DFT results

1. adsorbate-free Cu(111), surface Cu atom (bonded to 9 Cu, and to O of the adsorbate; 0.1 Å above the adsorbate-free surface's top heavy atom; one of 7 alike) beside the adsorbed product of the step RuO4 → RuO3* + O*, adsorbate coverage of 1.14 per nm²: r2SCAN ΔSCF on r2SCAN+rVV10 geometries (remark: its lab check passed, but had no case like this; the product may have lower forms) Cu 2p3/2 XPS peak position on a Fermi-referenced binding-energy scale calibrated with one measured line 932.37 eV, ΔBE(Cu 2p3/2) vs. the substrate peak -0.44 eV, initial-state part of BE(Cu 2p3/2) − BE(substrate Cu 2p3/2) -0.23 eV, final-state contribution to the Cu 2p3/2 core-level shift relative to the substrate peak -0.21 eV